DFT results

Compound  Space group  System  Method  Remark  Result
MgBeF4  I41/amd  -  r2SCAN+U, scaled to measurement  -  r2SCAN+U-derived photon energy of Mn(II) emission 2.37 eV
LiGdAg₈Hg₁₄B₈Se₃₂  P4̄  -  r2SCAN+rVV10  the magnetic order is undecided  maximum local magnetic moment 7.00 μ_B; magnetization 0.05 T; energy advantage of parallel spin alignment over the best alternative arrangement 0.0 meV per magnetic atom
Ca5Tc6O24  C2  -  HSE06  -  computed Eg 0.05 eV
Ti₆Ru₆OsAl  C2/m  (201̄)-oriented surface  r2SCAN  -  workfunction 3.90 eV
MnFeCo₂  Fm3̄m  -  r2SCAN  -  degree of current spin polarization (negative when minority-spin dominated) 71 %; smallest principal plasma frequency 3.20 eV; largest principal plasma frequency 3.20 eV; ρ0λ 18.5 10⁻¹⁶ Ω m²; product of bulk resistivity and mean free path along the most favourable axis 18.5 10⁻¹⁶ Ω m²; ρ × λ (worst-case axis) 18.5 10⁻¹⁶ Ω m²
Sc₄Te₄Se  C2/m  -  r2SCAN+rVV10  -  heat of formation -1.51 eV/atom
Cu3Ge2Nb2O12  C2/m  (100) surface  r2SCAN+U  may be polar  γ_surf 1.27 J/m2
Ba₄Nb₃O₁₂  P6₃mc  -  r2SCAN  the magnetic order is undecided  total magnetic moment per atom 0.05 μB/atom
W₃S₁₁  P2₁/m  -  r2SCAN+rVV10  -  cell volume per atom 24.4 Å³/atom
Dy(CN₂)F  Cmcm  -  r2SCAN  -  heat of formation -1.89 eV/atom
Cd₂GeS₄  I4̄  -  HSE06  -  computed min. direct gap 2.80 eV; computed Eg^SOC 2.78 eV
Zr₁₂Co₁₅Al₃₂  P4/mmm  neutral vacant Co site (VCo)  PBEsol  -  change in net spin moment caused by a single vacancy 0.00 μ_B
InAlO₃  Pnma  -  r2SCAN  -  heat of formation -2.53 eV/atom
CaNb₂O₄  Pbcm  -  r2SCAN  -  heat of formation -2.91 eV/atom
Tm2O2Te  I4/mmm  -  r2SCAN  -  shear elastic modulus 46 GPa; elastic modulus 120 GPa
Au₅Zn  R32  -  r2SCAN  -  crystal density 17.09 g/cm3; energy relative to competing phases 29 meV atom⁻¹; crystal binding energy relative to isolated atoms 3.17 eV/atom; electronic DOS g(EF) 0.28 per eV per atom
Sr₃PbMn₄O₁₀  Pmn2₁  -  r2SCAN+U  -  heat of formation -2.36 eV/atom
AgBe₆Au₁₁O₂₄  C2/m  (201)-oriented surface  band alignment in G0W0 (on r2SCAN's bands)  -  E_vac − E_VBM at the G0W0 level 9.13 eV; one-shot GW electron affinity at the most stable facet 6.60 eV
wurtzite MnTe  -  (101̄0)-oriented surface, slab: large  the study of adsorption in HSE06+D4 (starting from r2SCAN's structures)  -  HSE06-D4 adsorption energy of CO -0.02 eV
CaTa₂O₄  Pmm2  -  r2SCAN  -  crystal density 8.76 g/cm3; crystal binding energy relative to isolated atoms 6.95 eV/atom
CdZrSn₅O₁₃  C2/m  -  HSE06  -  total magnetic moment per atom 0.00 μB/atom
TiMo₃C₄  Pm  -  r2SCAN  -  cell volume per atom 10.3 Å³/atom
Cs₄SnSe₄  Pnma  -  r2SCAN  -  cell volume per atom 43.8 Å³/atom
SrAg2Si2  I4/mmm  -  r2SCAN+rVV10  -  bulk modulus B 82 GPa